Calculations on Fe<sub>4</sub>Co<sub>3</sub>Ni (#166) with r2SCAN meta-GGA yield a theoretical density of 8.42 g/cm3, an E<sub>compound</sub> − E<sub>competing</sub> phases of 92 meV atom⁻¹, a cohesive energy of the solid of 4.79 eV per atom and an electronic density of states at the Fermi level N(E<sub>F</sub>) of 0.56 per eV per atom.